Calculated properties

η-InCu$_{2}$ (#194)
functional: PW91
remark: doubtful: it includes the strain energy of another functional's geometry
ΔE$_{f}$: 0.12 eV/atom
measured: formation enthalpy = -24 kJ/mol (η)